Simulation summary

With r2SCAN+D3(BJ), we obtain for Hf3Se5Te (R3, #146) a conduction-band effective mass of 0.47 m_0.